Relaxed structures from a DFT study of the reaction Ni(dmap)2* → Ni(CH3N(CH3)CH2C(CH3)O)(dmap)* + H* on Al/Ni-terminated NiAl(110) precovered with 1.8 dmap per nm²

They can include metastable forms and reference structures, such as a clean host or a free molecule. Learned potentials proposed many of the starting structures, and made any amorphous part.

A slab (Al56C15H36N3Ni56O3), relaxed in rev-vdW-DF2 with the first 56 atoms held:
169
Lattice="14.112 0 0 -4.704 11.6418 0 0 0 27.5" pbc="T T F"
Ni 0 0 6
Ni 7.056 0 6
Al 4.704 0.832 6
Al 11.76 0.832 6
Ni 2.352 1.663 6
Ni 9.408 1.663 6
Al 0 2.495 6
Al 7.056 2.495 6
Ni 4.704 3.326 6
Ni 11.76 3.326 6
Al 2.352 4.158 6
Al 9.408 4.158 6
Ni 0 4.989 6
Ni 7.056 4.989 6
Al -2.352 5.821 6
Al 4.704 5.821 6
Ni 2.352 6.652 6
Ni 9.408 6.652 6
Al 0 7.484 6
Al 7.056 7.484 6
Ni -2.352 8.316 6
Ni 4.704 8.316 6
Al 2.352 9.147 6
Al 9.408 9.147 6
Ni 0 9.979 6
Ni 7.056 9.979 6
Al -2.352 10.81 6
Al 4.704 10.81 6
Ni 3.528 0 8.037
Ni 10.584 0 8.037
Al 1.176 0.832 8.037
Al 8.232 0.832 8.037
Ni 5.88 1.663 8.037
Ni 12.936 1.663 8.037
Al 3.528 2.495 8.037
Al 10.584 2.495 8.037
Ni 1.176 3.326 8.037
Ni 8.232 3.326 8.037
Al -1.176 4.158 8.037
Al 5.88 4.158 8.037
Ni 3.528 4.989 8.037
Ni 10.584 4.989 8.037
Al 1.176 5.821 8.037
Al 8.232 5.821 8.037
Ni -1.176 6.652 8.037
Ni 5.88 6.652 8.037
Al 3.528 7.484 8.037
Al 10.584 7.484 8.037
Ni 1.176 8.316 8.037
Ni 8.232 8.316 8.037
Al -1.176 9.147 8.037
Al 5.88 9.147 8.037
Ni -3.528 9.979 8.037
Ni 3.528 9.979 8.037
Al 1.176 10.81 8.037
Al 8.232 10.81 8.037
Ni 14.109 0 10.038
Al 11.758 0.845 10.045
Ni 2.353 1.666 10.046
Ni 9.377 1.681 10.036
Al -0.016 2.494 10.035
Ni 4.689 3.327 10.034
Ni 11.753 3.332 10.018
Ni 7.057 4.997 10.023
Al 4.71 5.836 10.035
Ni 9.412 6.654 10.032
Al -0.024 7.473 10.033
Ni -2.361 8.321 10.017
Al -2.346 10.814 10.047
Al 4.69 0.853 10.056
Al 7.045 2.502 10.062
Al 2.35 4.157 10.081
Al 9.409 4.169 10.051
Ni 0.022 4.999 10.105
Al 11.755 5.819 10.052
Ni 2.331 6.647 10.071
Al 7.051 7.496 10.063
Ni 4.702 8.337 10.058
Al 2.36 9.162 10.091
Al 9.4 9.151 10.065
Ni 0.021 9.986 10.08
Al 4.699 10.818 10.062
Ni 7.058 0.011 10.156
Ni 7.054 9.984 10.159
Ni 10.537 0.087 11.923
Ni 1.132 3.297 11.94
Ni 3.563 4.99 11.942
Ni 1.094 8.213 11.917
Ni 3.493 0.05 11.98
Ni 5.833 1.704 11.977
Ni 12.923 1.686 11.98
Ni 8.227 3.361 11.962
Ni 10.574 5.009 11.983
Ni -1.196 6.647 11.961
Ni 5.89 6.661 11.975
Ni 8.271 8.245 11.97
Ni -3.524 10.002 11.957
Ni 3.668 9.97 12.028
Al 1.142 0.838 12.14
Al 10.587 2.535 12.143
Al 5.875 4.166 12.145
Al 3.554 7.454 12.127
Al -1.216 4.162 12.173
Al 8.232 5.812 12.169
Al 10.607 7.488 12.179
Al -1.213 9.148 12.17
Al 1.066 10.896 12.198
Al 8.225 10.866 12.228
Al 8.222 0.917 12.395
Al 5.934 9.155 12.373
Al 3.483 2.532 12.512
Al 1.152 5.811 12.502
O 2.16 10.208 13.476
O 7.368 9.856 13.616
O 1.128 5.542 14.262
H 3.147 5.165 14.456
H 1.155 3.147 14.607
N 8.262 0.844 14.697
H 10.369 0.789 14.738
H 6.3 6.165 14.693
N 3.18 2.627 14.806
H 7.345 2.752 14.805
H 9.116 2.781 14.817
H 9.826 9.656 14.838
H 4.885 10.838 14.758
H 3.67 0.567 14.872
H 6.192 0.655 14.935
H 1.93 0.919 14.877
H 7.951 7.702 14.851
C 2.263 10.307 14.891
C 2.192 5.004 15.009
C 7.663 9.804 15.042
H 9.207 11.324 14.959
C 9.52 0.221 15.145
H 4.701 4.08 15.091
C 8.236 2.24 15.19
H 5.23 2.39 15.177
C 2.017 3.478 15.208
H 0.938 8.631 15.216
H 3.167 9.746 15.186
C 7.098 0.133 15.285
C 2.903 1.25 15.264
H 0.128 10.213 15.305
C 9.073 10.295 15.327
C 4.425 3.081 15.45
H 6.948 10.487 15.532
H 4.79 6.341 15.615
C 5.862 6.579 15.614
N 6.035 8.024 15.632
C 7.446 8.387 15.554
C 1.052 9.669 15.562
H 2.423 6.813 16.176
H 9.569 0.218 16.252
H 8.238 2.251 16.297
H 1.794 3.256 16.272
C 2.259 5.739 16.347
H 7.148 0.218 16.39
H 2.883 1.212 16.37
H 9.251 10.291 16.414
H 6.334 6.088 16.498
H 7.945 8.272 16.546
H 4.313 3.099 16.552
H 1.167 9.668 16.658
H 4.319 8.364 16.798
C 5.398 8.581 16.818
H 1.299 5.622 16.875
H 5.529 9.67 16.86
H 3.064 5.353 16.992
H 5.82 8.149 17.755
